Computed values

the transition state of the gas-phase ligand exchange Rh(hfac)(CO)2 + Zn(C2H5)2 → Rh(C2H5)(CO)2 + Zn(C2H5)(hfac), singlet path; hfac: hexafluoroacetylacetonate; ωB97X-D3(BJ); Rh···O separation in the bond undergoing cleavage 2.05 Å; Mayer bond order of the breaking Rh–O bond 0.64; Zn···C separation in the bond undergoing cleavage 2.04 Å; Mayer bond order of the breaking Zn–C bond 0.79; interatomic distance R(Rh-C) of the incipient bond 2.58 Å; MBO(Rh···C) for the bond being formed 0.21